First-principles data

1. Ru impurity at the bcc Mo Σ5 (310)[001] symmetric tilt GB, substitutional (Mo replaced), solute loading 6.37 atoms per nm²: LAK + Landauer transport (remark: the same calculation in r2SCAN missed its lab check on pure metals' clean boundaries; may not be converged) ΔRA relative to the clean boundary 0.1 fΩ m², areal resistance 0.803 fΩ m², mean reflection coefficient for electrons 48.7 %, Landauer G/A 0.6072 ×10¹⁵ S/m²
2. Mn substituting for Ru at the Σ3 (111)[1-10] symmetric tilt grain boundary in CsCl-type RuAl, 1.62 solute atoms per nm²: PBEsol + Landauer transport (remark: the same calculation in r2SCAN missed its lab check on pure metals' clean boundaries; what a magnetic solute adds depends strongly on the functional; may not be converged) ΔRA relative to the clean boundary 0 fΩ m², areal resistance 1.50 fΩ m², mean reflection coefficient for electrons 67.5 %, Landauer G/A 0.4505 ×10¹⁵ S/m²
3. H at a (11-24)[1-100] STGB in hcp Ru, interstitial occupancy, solute areal density of 3.1×10¹⁴ cm⁻²: r2SCAN + Landauer transport (remark: this method missed its lab check on pure metals' clean boundaries; may not be converged) ΔRA relative to the clean boundary -0.034 fΩ m², areal resistance 0.709 fΩ m², mean reflection coefficient for electrons 55.5 %, Landauer G/A 0.7835 ×10¹⁵ S/m²
4. fcc Rh Σ11 (113)[1-10] symmetric tilt GB with Ni at the boundary, substitutional (Rh replaced), solute loading 8.35 atoms per nm²: LDA + Landauer transport (remark: the same calculation in r2SCAN missed its lab check on pure metals' clean boundaries; what a magnetic solute adds depends strongly on the functional; the functionals differ on the solute's moment; may not be converged; its magnetic state is unsure) ΔRA relative to the clean boundary 0.079 fΩ m², areal resistance 0.280 fΩ m², mean reflection coefficient for electrons 39.7 %, Landauer G/A 1.419 ×10¹⁵ S/m²
5. S at the Σ9 (221)[1-10] symmetric tilt grain boundary in fcc Cu, substitutional (Cu replaced), solute loading 2.61 atoms per nm²: r2SCAN + Landauer transport (remark: this method missed its lab check on pure metals' clean boundaries) ΔRA relative to the clean boundary 0.264 fΩ m², areal resistance 0.512 fΩ m², mean reflection coefficient for electrons 36.8 %, Landauer G/A 0.7193 ×10¹⁵ S/m²
6. S substituting for Al at the Σ5 (310)[001] symmetric tilt grain boundary in CsCl-type NiAl, 3.86 solute atoms per nm²: LAK + Landauer transport (remark: the same calculation in r2SCAN missed its lab check on pure metals' clean boundaries; the solute changed the boundary's structure; may not be converged) ΔRA relative to the clean boundary 1.04 fΩ m², areal resistance 1.64 fΩ m², mean reflection coefficient for electrons 62.0 %, Landauer G/A 0.3788 ×10¹⁵ S/m²
7. L12 Al3Sc Σ5 (210)[001] STGB containing Ni substituted for Sc, number of solute atoms per unit GB area = 2.68 nm⁻²: r2SCAN + Landauer transport (remark: this method missed its lab check on pure metals' clean boundaries; may not be converged) ΔRA relative to the clean boundary 0.9 fΩ m², areal resistance 2.43 fΩ m², mean reflection coefficient for electrons 58.3 %, Landauer G/A 0.2399 ×10¹⁵ S/m²
8. Co at the Σ5 (210)[001] symmetric tilt grain boundary in fcc Ir, substituting for Ir, 3.03 solute atoms per nm²: LDA + Landauer transport (remark: the same calculation in r2SCAN missed its lab check on pure metals' clean boundaries; what a magnetic solute adds depends strongly on the functional; may not be converged) ΔRA relative to the clean boundary 0.086 fΩ m², areal resistance 0.530 fΩ m², mean reflection coefficient for electrons 52.3 %, Landauer G/A 0.9876 ×10¹⁵ S/m²
9. NiSi (MnP-type) (101) twin GB with H interstitials, number of solute atoms per unit GB area = 1.98 nm⁻²: LAK + Landauer transport (remark: the same calculation in r2SCAN missed its lab check on pure metals' clean boundaries; a lower structure may exist; may not be converged) ΔRA relative to the clean boundary -0.3 fΩ m², areal resistance 1.46 fΩ m², mean reflection coefficient for electrons 47.4 %, Landauer G/A 0.3256 ×10¹⁵ S/m²